Task: estimate the r2SCAN+rVV10 result for one CO molecule on free-standing pristine hexagonal bilayer SiO2 (at the transition state for passing through).
Answer: calculated gap between the highest occupied and lowest unoccupied states at Γ for a sheet supercell of 84 atoms 5.44 eV

Task: estimate the rev-vdW-DF2 result for GaMe3 adsorbed on bare RuAl(110) (coverage 1.00 per nm², reacted: split into GaCH3 (on Ru), CH3 (on Ru) and CH3 (on Al and Ru), 2 Ga-C bonds opened) (remark: the same calculation in r2SCAN+rVV10 missed its lab check; other products may be lower).
Answer: adsorption energy of the reacted state relative to the gas-phase molecule (negative if exothermic) -2.80 eV

Task: estimate the rev-vdW-DF2 result for the CH2CH(CH)O adsorbate on Mo(321) (remark: this method missed its lab check).
Answer: formation energy taking CH4(g), H2O(g) and H2(g) as reference states 1.40 eV

Task: estimate the r2SCAN+rVV10 result for a vacuum-separated ZrO2 (-101) slab containing 5 cation layers and constructed from the monoclinic structure (space group P21/c) (bare surfaces) (remark: not checked against measurements).
Answer: average Bader charge on the cations of cation plane 1, counting inwards from the surface (mean of the two sides) 2.59 e, average Bader charge on the cations of cation plane 2, counting inwards from the surface (mean of the two sides) 2.66 e and average Bader charge on the cations of cation plane 3, counting inwards from the surface (mean of the two sides) 2.67 e

Q: What does r2SCAN+rVV10 on rescaled rev-vdW-DF2 geometries give for C in place of one Co atom 0.1 Å below the Co/Si-terminated CoSi(100) surface (C relaxes off the site) (remark: the same calculation in rev-vdW-DF2 missed its lab check on pure metals; the slab may have a lower magnetic state; the clean slab may be magnetic)?
A: The ΔE_subst with CH4(g) → C + 2 H2(g) as the C source and ferromagnetic Co(s) as the Co sink is 3.56 eV.

Q: What does PBEsol on r2SCAN+rVV10 geometries give for a short-circuited Cu(111)/wurtzite Al0.75Sc0.25N(0001)/Cu(111) capacitor (sharp-interface monodomain model, 8 cation planes, ordered supercell with zigzag minority-cation chains, Cu (fcc, Fm-3m) strained to the film's in-plane cell) (remark: not checked against measurements)?
A: The electric field in the film perpendicular to the interfaces (positive in the polarisation direction) is 0.3 MV/cm.

Task: estimate the r2SCAN+rVV10//rev-vdW-DF2 result for the overall reaction TaF5(g) + (13/2) SiH3Cl(g) = TaSi2(s) + (5/4) SiF4(g) + (13/4) SiH2Cl2(g) + (13/2) H2(g) (remark: this method missed its lab check, putting depositions too far uphill).
Answer: ZPE-uncorrected reaction energy (electronic energies only) -3.38 eV, reaction free energy ΔG(T = 200 °C, pi = 1 bar for each gas) -4.90 eV, reaction free energy ΔG(T = 300 °C, pi = 1 bar for each gas) -5.19 eV and reaction free energy ΔG(T = 400 °C, pi = 1 bar for each gas) -5.48 eV

Task: estimate the PBE0-D3(BJ)//ωB97X-D3(BJ) result for the gas-phase fragmentation of In(PH3) into atomic indium and PH3 (remark: not checked against measurements).
Answer: 0 K bond dissociation energy 0.17 eV

Q: What does PBEsol (partly with r2SCAN force constants) + T-matrix and Boltzmann transport give for V on Hf's site in monoclinic HfO2 (P21/c) (charge +1, no free-carrier scattering, 1e20 defects/cm³) (remark: the same calculation in r2SCAN missed its lab check on dopants that give free carriers; the host's anharmonic force constants fit less well than usual)?
A: The average mass-only phonon-defect scattering rate at 1.5 THz is 0.56 ns⁻¹, the average mass-only phonon-defect scattering rate at 2 THz is 1.8 ns⁻¹, the average mass-only phonon-defect scattering rate at 3 THz is 10 ns⁻¹, the average mass-only phonon-defect scattering rate at 4 THz is 35 ns⁻¹, the average mass-only phonon-defect scattering rate at 6 THz is 49 ns⁻¹ and the average mass-only phonon-defect scattering rate at 8 THz is 32 ns⁻¹.

Task: estimate the DD-r2SCAN result for the Ni interstitial in alpha-Al2O3 (R-3c) (ground-state configuration in each charge state) (remark: not checked against measurements).
Answer: lowest eigenvalue of the elastic dipole tensor in charge state 0 (positive for lattice expansion) 15.8 eV, intermediate principal elastic dipole component, charge 0 (sign convention: positive = expansive) 18.0 eV and P1 in the 0 charge state (elastic dipole principal values ordered P1 ≥ P2 ≥ P3, positive for dilatation of the crystal) 24.2 eV

Q: What does r2SCAN+rVV10//rev-vdW-DF2 give for H scission step AlH2(N(CH3)3)* → AlH(N(CH3)3)* + H* on the Al termination of Al3Ti(110) (remark: this method puts whole depositions too far uphill)?
A: The reaction energy at infinite separation of the adsorbed species is 0.20 eV.

Q: What does r2SCAN meta-GGA give for a Ga atom (bonded to 4 O at 1.80 to 1.96 Å) in a-In–Ga–Zn–O with cation ratio In:Ga:Zn = 2:1:1 (pristine, quenched model 2) (remark: such values missed their lab check; a learned potential made the glass)?
A: The nuclear quadrupole coupling constant C_Q of ⁷¹Ga is 21.2 MHz and the EFG tensor asymmetry is 0.85.

Task: estimate the B3LYP-D4/C-PCM with no outer waters result for aqueous [MoO2(H2PO4)2(OH)(H2O)]⁻ (distorted octahedral, singlet, ligand bound by 2 phosphoryl O, protonated at phosphoryl O ×4; ligand, in any protonation state: phosphate).
Answer: oxygen–hydrogen bond length for the most positive hydrogen 0.973 angstrom, ZPE 320.2 kJ/mol and CN_Mo 6

Task: estimate the r2SCAN+rVV10 result for vacancy-compensated Ga-doped Pca2₁ Hf0.5Zr0.5O2, Ga on 18.8% of cation sites and vacancies on 4.69% of O sites (σ = 0, single SQS configuration, Hf13Zr13Ga6O61) (remark: not checked against measurements).
Answer: arithmetic mean of the Voigt and Reuss bulk moduli 178 GPa and VRH shear modulus 83 GPa

Task: estimate the r2SCAN meta-GGA result for Si-site Mn in beta-Si3N4 (ground-state configuration in each charge state) (remark: the supercell may bias an open shell's anisotropy; not checked against measurements).
Answer: P_min (q = -1, EF at VBM), lowest principal value of the elastic dipole tensor Pij (P > 0 for expansion) 7.3 eV, middle eigenvalue of the elastic dipole tensor, charge state -1, EF at the valence band maximum (positive for lattice expansion) 14.3 eV and largest principal value of the elastic dipole tensor in charge state -1 with the Fermi level at the VBM (positive for lattice expansion) 15.2 eV

Task: estimate the RPBE//rev-vdW-DF2 result for CHC(CH)N(ads) → CHCCH(ads) + N(ads) on CoSi2(111) (Si termination, Si precoverage 16.1 nm⁻²) (in-plane cell area 1.12 nm²) (remark: not checked against measurements; the surface itself rearranges; the products may have a lower form, or attract).
Answer: reaction energy at infinite separation of the adsorbed species -0.26 eV

Q: What does r2SCAN-D4//PBE0-D3(BJ) give for the gas-phase reaction ZrF4(NH2Me) → ZrF4 + MeNH2 (remark: not checked against measurements)?
A: The bond strength as the dissociation enthalpy at T = 298 K is 102.1 kJ/mol.

Task: estimate the r2SCAN+rVV10//rev-vdW-DF2 result for the reaction CH3CHO* → CH3CO* + H* on Ru(0001) (remark: the same calculation in rev-vdW-DF2 missed its lab check).
Answer: ETS − EIS, with the adsorbed reactant as initial state 0.01 eV and saddle-point energy with respect to the gaseous reactant -1.44 eV

Q: What does rev-vdW-DF2 give for SiIOCH3 on the Si-terminated (10-12) surface of NbSi2 (remark: the surface itself rearranges; some starts fell apart, so it may be short-lived)?
A: The d_min(O–Nb), adsorbate O to surface Nb is 2.37 angstrom, the d_min(Si–Nb), adsorbate Si to surface Nb is 2.57 angstrom, the shortest Si(adsorbate)–Si(surface) bond length is 2.77 angstrom, the d(C–H) in the adsorbate is 1.10 angstrom, the d(C–O) in the adsorbate is 1.44 angstrom and the d(O–Si) in the adsorbate is 1.74 angstrom.

Q: What does ωB97X-D3(BJ) give for gaseous ReS3 (name: rhenium trisulfide)?
A: The ω_harm (mode 1 of 6, numbered by increasing wavenumber) is 83 cm⁻¹, the ω_harm (mode 2 of 6, numbered by increasing wavenumber) is 174 cm⁻¹, the ω_harm (mode 3 of 6, numbered by increasing wavenumber) is 174 cm⁻¹, the ω_harm (mode 4 of 6, numbered by increasing wavenumber) is 583 cm⁻¹, the ω_harm (mode 5 of 6, numbered by increasing wavenumber) is 588 cm⁻¹ and the ω_harm (mode 6 of 6, numbered by increasing wavenumber) is 588 cm⁻¹.

Task: estimate the scalar-relativistic Hartree-Fock result for a pair of neutral He and Ca atoms in vacuum (lowest-lying state found, central collision (b = 0), energy in the centre-of-mass frame) (remark: not checked against measurements).
Answer: closest-approach distance at 1 eV 1.960 angstrom, closest-approach distance at 3 eV 1.537 angstrom, closest-approach distance at 10 eV 1.191 angstrom, closest-approach distance at 30 eV 0.871 angstrom, closest-approach distance at 100 eV 0.560 angstrom and closest-approach distance at 300 eV 0.3678 angstrom

Q: What does ωB97M-V//ωB97X-D3(BJ) give for Zn(GeH3)⁺ formation from gas-phase Zn(GeH3)Cl (e⁻ + Zn(GeH3)Cl → Zn(GeH3)⁺ + Cl + 2e⁻) (remark: not checked against measurements)?
A: The 0 K thermochemical limit for the reaction is 11.37 eV.

Task: estimate the r2SCAN meta-GGA result for an In atom (neighbours O at 2.14, 2.17, 2.18, 2.18, 2.19 and 2.29 Å; nearest metal In at 3.22 Å; 3.72 Å from the defect) at interstitial H (charge 0; as H on metal; nearest metals Zn at 1.9 Å, In at 2.7 Å, Ga at 2.9 Å, Ga at 3.2 Å and In at 3.2 Å) in non-crystalline InGaZnO4 (remark: a learned potential made the glass; the structure isn't a minimum in HSE06; this form is never the stable one in HSE06).
Answer: s contribution to the local spin moment in the PAW sphere -0.001 electrons, p-orbital spin population in the atom's PAW sphere -0.001 electrons and local d spin magnetization in the PAW sphere 0.001 electrons

Q: What does r2SCAN+rVV10 give for the etch step (*Si)GeH3 + HF(g) + H2O(g) → *SiH + GeH3F(g) + H2O(g) (HF breaking the last Ge-Si back bond, with H2O as the proton's relay) on Si(111) with a monolayer of H (one on each outermost Si atom) (simulation cell of 1.15 nm²) (remark: not checked against measurements)?
A: The E_coads (both molecules before reaction, negative when bound) is -0.74 eV, the net energy change from isolated reactants to isolated products is -0.02 eV, the energy of the adsorbed products relative to the separated reactants is -0.49 eV and the ΔE for desorbing both volatile reaction products is 0.47 eV.

Q: What does ωB97M-V/SMD//B3LYP-D4 give for the wet-etch step in which NH3 in water breaks the Si-O bond of the SiO2 cluster model Si(OH)3-OSi(OH)3 (3 additional explicit H₂O, etchant at 1 mol L⁻¹, associative reaction path) (remark: this method missed its lab check; the change with temperature is unreliable)?
A: The Gibbs free energy barrier at 80 °C (largest rise from the reactants or any preceding minimum) is 113.5 kJ/mol and the log10 of the Eyring rate constant per bond (s⁻¹) at 80 °C and 1 M etchant is -3.9.

Q: What does r2SCAN meta-GGA give for a Ga atom (neighbours O at 1.79, 1.86, 1.93 and 1.96 Å; nearest metal Ga at 3.11 Å; 3.97 Å from the defect) at an O vacancy holding one H (charge 0; as H on metal; the missing O was bonded to 2 Ga and 2 Zn; nearest metals Zn at 1.7 Å, Ga at 2.1 Å, Zn at 2.4 Å, Ga at 2.5 Å and Ga at 3.5 Å) in amorphous Ga-Zn-O with Ga:Zn = 2:1 (remark: not checked against measurements; a learned potential made the glass; this method's Ga and In couplings were 30 to 70% too small in two measured radicals; the isotropic part lacks core polarization; this form is never the stable one in HSE06)?
A: The isotropic hyperfine parameter for ⁶⁹Ga is 104 MHz, the smallest-magnitude principal component of the ⁶⁹Ga HFC tensor is 100 MHz, the principal value of A(⁶⁹Ga) with the second-largest magnitude is 101 MHz and the largest-magnitude principal value of the ⁶⁹Ga hyperfine tensor is 111 MHz.

Task: estimate the one-shot HSE06 on r2SCAN+rVV10 orbitals and geometries result for an unsupported ultrathin film of rutile-phase TiO2 (P42/mnm) consisting of 6 cation planes parallel to (100) (2×2 supercell, 3 HCl adsorbed on each surface per 54 Å² cell) (remark: not checked against measurements; sensitive to the arrangement of H; one-shot gaps come out too wide in this compound; the k-mesh can miss a band edge).
Answer: electron affinity (E_vac − EC), higher-E_vac face 5.03 eV, electron affinity Eea of the termination with the lower vacuum energy 4.97 eV and calculated VBM–CBM gap (counting any surface states) 3.63 eV

Task: estimate the HSE06 hybrid DFT result for freestanding 1T-PtSe2 monolayer with one Ni adatom (remark: may be a broken-symmetry spin state; such sites, shapes and spins missed their lab check).
Answer: total spin moment, charge state 0 0.0 Bohr magnetons

Q: What does r2SCAN+rVV10 give for the etch step *Ga + *NH2 + HF(g) → *Ga-F + NH3(g) (HF turning NH2 into NH3) on GaN(10-10), with one NH2 on each top Ga and one H on each top N (0.99 nm² cell) (remark: not checked against measurements)?
A: The reactant adsorption energy (negative if bound) is -0.66 eV, the net energy change from isolated reactants to isolated products is -0.94 eV, the energy of the adsorbed products relative to the separated reactants is -1.37 eV and the desorption energy of the gas-phase product is 0.43 eV.

Q: What does r2SCAN+rVV10 give for polar orthorhombic (Pca21) ZrO2 with La on 6.25% of the cation sites and Nb on 6.25% of the cation sites (stress-free, one quasi-random Zr28La2Nb2O64 cell) (remark: not checked against measurements)?
A: The ε∞ (mean) is 5.12.

Q: What does r2SCAN meta-GGA give for Ti on In's site in bixbyite In2O3 (Ia-3) (charge +1, on the In site with 6 O at 2.13 to 2.23 Å)?
A: The O Bader charge averaged over 2 atoms located 1.9 Å from the center of the defect is -1.26 e, the O Bader charge averaged over 2 atoms located 2.0 Å from the center of the defect is -1.26 e, the O Bader charge averaged over 2 atoms located 2.2 Å from the center of the defect is -1.28 e, the In Bader charge averaged over 6 atoms located 3.4 Å from the center of the defect is 1.93 e, the In Bader charge averaged over 4 atoms located 3.8 Å from the center of the defect is 1.94 e and the q_Bader(O) for one atom 4.3 Å from the defect center is -1.28 e.

Task: estimate the HSE06 on r2SCAN geometries result for an O atom (bonded to 1 Ga and 3 Zn; 3.40 Å from the defect) at an O vacancy (charge 0; the missing O was bonded to 1 In and 2 Zn; nearest metals In at 1.8 Å, Zn at 1.8 Å, Zn at 2.2 Å, Zn at 2.8 Å and In at 3.4 Å) in amorphous In-Ga-Zn oxide (In:Ga:Zn = 1:1:2) (remark: such values missed their lab check; a learned potential made the glass).
Answer: ¹⁷O quadrupolar coupling constant C_Q 3.25 MHz